DFT results

Calculations on the bond scission of adsorbed CH3CHI that gives CH2CHI* and H* on ruthenium (0001) with r2SCAN+rVV10//rev-vdW-DF2 (remark: the same calculation in rev-vdW-DF2 missed its lab check; a reactant or product has no intact minimum; further bonds break past the saddle) yield an activation energy from the adsorbed reactant of 0.05 eV.

Calculations on the reactant complex of the gas-phase reaction Hf(CH3O)3Cp + B(OH)(OSiH3)2 → Hf(OB(OSiH3)2)(CH3O)2Cp + CH3OH (singlet; second reactant: a molecular model of boron's hydroxyl; surface modeled: silica) with ωB97X-D3(BJ) yield an entropy with respect to the infinitely separated reactants (298 K, 1 bar) of -228.2 J/(mol K), a r(O–B) for the extra bond linking the two reactants of 1.53 Å, a Mayer bond order of the additional O–B bond between the two reactants of 0.68 and a sum of Hirshfeld charges on the atoms of the first reactant of 0.23 e.

With r2SCAN with semicore states, we obtain for an O atom (bonded to 1 Ga and 2 Zn at 1.81 to 1.95 Å) in InGaZnO4 (amorphous, low density, 5.53 g/cm³) (quenched sample no. 3, free of defects) (remark: such values missed their lab check; a learned potential made the glass) an oxygen-17 quadrupolar coupling C_Q of 5.06 MHz.

With harmonic transition-state theory on rev-vdW-DF2, we obtain for the step in which adsorbed CH2CH(O)CHCH and adsorbed O react to give adsorbed CH2CH(O)CHC and adsorbed OH on Ir(111) (remark: this method missed its lab check on barriers) a log10 k_fwd (s⁻¹ per site, unit coverages) at 200 °C of 1.8, a log10 k_fwd (s⁻¹ per site, unit coverages) at 300 °C of 3.8, a log10 k_fwd (s⁻¹ per site, unit coverages) at 400 °C of 5.2 and a log10 kb (s⁻¹ per site, unit coverages) at 300 °C of 2.7.

With r2SCAN meta-GGA, we obtain for polar orthorhombic (Pca21) Hf0.5Zr0.5O2 with Sc on 3.12% of the cation sites and Ta on 3.12% of the cation sites (stress-free, one quasi-random Hf15Zr15ScTaO64 cell, single domain, axis 1 the long one and 3 along the polarization as counted from fluorite) (remark: not checked against measurements) an elastic tensor component C44 of 91 GPa, an elastic tensor component C55 of 87 GPa and an elastic tensor component C66 of 128 GPa.

Calculations on the reaction 2 NH* → NH2* + N* on Mo/N-terminated β-Mo2N(001) with RPBE//rev-vdW-DF2 (remark: not checked against measurements) yield a ΔEr (each adsorbed species calculated separately) of 0.10 eV.

With B2GP-PLYP-D3(BJ)//ωB97X-D3(BJ), we obtain for the electron-induced heterolysis Ge(OH)2 → Ge(OH)⁺ + OH⁻ in the gas phase (remark: not checked against measurements) a thermochemical onset at 0 K of 9.61 eV.

With r2SCAN+rVV10//rev-vdW-DF2, we obtain for the reaction CH3C(O)N* → CH3CN* + O* on Cu(111) (remark: the same calculation in rev-vdW-DF2 missed its lab check) an activation energy from the adsorbed reactant of 1.14 eV.

With r2SCAN-D4//ωB97X-D3(BJ), we obtain for the gas-phase oxidative addition Rh(C2H4)2(acac) + H2O → RhH(C2H4)2(acac)(OH) (acac: acetylacetonate) (remark: the same calculation in ωB97M-V missed its lab check on transition metals' reaction enthalpies) a 298 K reaction enthalpy of 94.6 kJ mol⁻¹.

Calculations on the gas-phase insertion Pt(MeCp)(CH3)3 + SiCl2 → Pt(SiCl2CH3)(MeCp)(CH3)2 with transition-state theory with Eckart tunneling on ωB97M-V//ωB97X-D3(BJ) (remark: this method missed its lab check on rates; may be far slower at low pressure) yield a log10 P_rxn (per collision, T = 100 °C, high-pressure limit) of -21.7, a log10 P_rxn (per collision, T = 200 °C, high-pressure limit) of -18.6, a log10 P_rxn (per collision, T = 300 °C, high-pressure limit) of -16.5 and a log10 P_rxn (per collision, T = 400 °C, high-pressure limit) of -15.0.

Calculations on the (C_Al + C_Al) complex in corundum (aluminium oxide) (most stable configuration of each charge state) with HSE06 hybrid DFT (remark: the supercell may bias an open shell's anisotropy; a charge isn't stable at this strain; not checked against measurements) yield a formation energy at -2% (001) biaxial strain relative to the unstrained crystal, charge state +4, Fermi level at the valence band maximum of 121 meV.

With r2SCAN ΔSCF on r2SCAN+rVV10 geometries, we obtain for a Hf atom (in C6H18HfN3; bonded to 3 N, and to Si of the surface) of the adsorbed product of the step Si-H* + Hf(NMe2)4 → Si-Hf(NMe2)3* + HNMe2 on 4H-SiC(0001), with one H on each top Si atom (coverage 1.02 per nm²) (remark: not checked against measurements; the product may have lower forms; less sure for a transition metal in a compound) a Hf 4f7/2 BE shift vs. Hf coordinated by 4 N in a free TDMAH molecule of 0.42 eV, an initial-state part of the Hf 4f7/2 shift (relative to Hf bonded to 4 N in gaseous Hf(NMe2)4) of 1.64 eV and a final-state (screening) part of the Hf 4f7/2 shift (relative to Hf bonded to 4 N in gaseous Hf(NMe2)4) of -1.22 eV.

Calculations on the band of the antisymmetric N-H stretch of weakly hydrogen-bonded NH2 bonded to Si (7 modes per cell) at the reacting site before the step N-H* + HfCl4 → N-HfCl3* + HCl on α-cristobalite SiO2(101) slab bearing 4.9 NH2 per square nanometer of surface (1.6 nm² supercell) with rev-vdW-DF2 (remark: one of several forms of this termination) yield a mean bond length ⟨r⟩ of the stretching bonds of 1.020 Å.

Calculations on adsorbed O2 on the NH-terminated TiN(111) surface, with NH groups occupying all of the next N positions (molecular adsorption, coverage 1.08 nm⁻²) with vdW-DF2 (remark: not checked against measurements; an idealized termination; a bond of the surface opens) yield an E_slab+ads − E_slab − E_ads,free of -2.55 eV.

Calculations on the reaction MoHCp(CO)3* → MoH(cyclo[CCHCHCHCH])(CO)3* + H* on Mo(110) with harmonic transition-state theory on RPBE//rev-vdW-DF2 (remark: a much lower path may exist; it probably has a faster way to split) yield a log10 of the forward rate coefficient in s⁻¹ at 200 °C of -5.7, a log10 of the forward rate coefficient in s⁻¹ at 300 °C of -2.2, a log10 of the forward rate coefficient in s⁻¹ at 400 °C of 0.2, a log10 kb (s⁻¹ per site, unit coverages) at 300 °C of -3.4 and a log10 of the reaction probability per incident gas molecule at 300 °C of 0.0.

Calculations on the aqueous cleavage of the Sb-O bond of Sb(OH)2-OSb(OH)2 (a cluster model of the native oxide of a III-V compound of Sb) by water (associative pathway in pure water, 3 extra explicit H2O) with ωB97M-V/C-PCM//B3LYP-D4 (remark: this method missed its lab check) yield a ΔG of the product complex vs. separated reactants (25 °C) of 20.1 kJ mol⁻¹.

With binary-encounter-Bethe (BEB) theory on Hartree-Fock orbitals with an ωB97M-V threshold, we obtain for gaseous SbMe2(NHMe) (name: dimethyl(methylamido)antimony) (remark: not checked against measurements) an electron-impact ionisation rate coefficient for Maxwellian electrons at kT = 2 eV of 7e-16 m³/s, an electron-impact ionisation rate coefficient for Maxwellian electrons at kT = 3 eV of 4.5e-15 m³/s, an electron-impact ionisation rate coefficient for Maxwellian electrons at kT = 5 eV of 2.5e-14 m³/s and an electron-impact ionisation rate coefficient for Maxwellian electrons at kT = 10 eV of 1.2e-13 m³/s.

With PBEsol on HSE06 geometries, we obtain for V_O in sinoite (disilicon dinitride oxide) (charge +1, spin 1/2, about Cs symmetry, nucleus: Si with 1 O at 1.62 Å and 3 N at 1.71 to 1.75 Å, 3.0 Å from the atom with the most spin, mean of 2 alike) (remark: this charge is never the stable one) an atomic spin population (Voronoi partitioning) of 0.005 electrons.

Calculations on an O atom (bonded to 2 In and 1 Ga at 1.87 to 2.19 Å) in amorphous mixed oxide of indium, gallium and zinc in the atomic proportions 10:1:1 (quenched sample no. 3, free of defects) with r2SCAN with semicore states (remark: such values missed their lab check; a learned potential made the glass) yield an oxygen-17 quadrupolar coupling C_Q of 3.07 MHz.

With r2SCAN ΔSCF, we obtain for a Ga atom (neighbours O at 1.80, 1.84 and 1.93 Å; H at 1.60 Å; nearest metal Zn at 2.95 Å; 1.6 Å from the defect) at interstitial H (charge -1; as H on metal; nearest metals Ga at 1.6 Å, Zn at 1.9 Å, Zn at 2.6 Å, Ga at 2.7 Å and Ga at 3.1 Å) in amorphous mixed oxide of indium, gallium and zinc in the atomic proportions 1:3:6 (remark: not checked against measurements; a learned potential made the glass; usually not the lowest form at this charge; without the cell's charged background, about 0.2 eV higher per unit of positive charge) a Ga 2p core-level shift (CLS) from the mean Ga binding energy in the pristine film of -0.29 eV.

Calculations on the aqueous oxidation of the Si-H bond of Si(SiH3)(PH2)(OH)-H (a cluster model of silicon with phosphorus) by H2O2 (3 additional explicit waters, etchant concentration 1 mol L⁻¹, via a stepwise oxidation mechanism, not the lowest route located) with r2SCAN-D4/SMD//B3LYP-D4 (remark: this method missed its lab check) yield a Δ‡G at 25 °C (greatest increase from the reactants or any preceding local minimum) of 70.0 kJ mol⁻¹.

With r2SCAN+rVV10, we obtain for a freestanding HfO2 membrane with (111) faces and 6 cation layers, derived from the monoclinic P21/c polymorph (no adsorbates) (remark: not checked against measurements) an average bond length of 2-fold coordinated surface O of 1.99 Å, an average Bader charge of surface O_2c of -1.26 e, an average bond length of 3-fold coordinated surface O of 2.14 Å, an average Bader charge of surface O_3c of -1.33 e, an average bond length of 4-fold coordinated surface O of 2.20 Å and an average Bader charge of surface O_4c of -1.34 e.

Calculations on MoO2Cl2 on the bare Ta-terminated θ-TaN(0001) surface (molecular adsorption, coverage 1.12 nm⁻²) with r2SCAN+rVV10 (remark: partly dissociated, with a bond stretched by over 18%; the surface is metastable, as it has a lower form; at best metastable, as a reacted form is lower in r2SCAN+rVV10) yield a shortest Cl_ads–Ta_surf bond distance of 2.52 Å, a shortest Mo_ads–Ta_surf bond distance of 2.57 Å, a shortest O_ads–Ta_surf bond distance of 2.02 Å, a largest Δd(Mo-Cl) on adsorption of 0.588 Å and a largest Δd(Mo-O) on adsorption of 0.153 Å.

Calculations on dihafnium silicide in I4/mcm, tetragonal with r2SCAN meta-GGA (remark: not checked against measurements) yield an electron-phonon coupling strength λ of 0.256, an electron–phonon transport coupling parameter λtr for current along a of 0.254, a c-axis transport electron–phonon coupling constant of 0.301 and an Allen-Dynes logarithmic average phonon frequency of 16.8 meV.